DFT results

At the DFT-r2SCAN level, ScFe4Si2 (Pnnm) shows a bulk modulus B0 of 139 GPa.
At the r2SCAN+U level, RaLaFeO4 (#107) shows an abs(m_spin) on Fe (SOC) of 3.78 Bohr magnetons.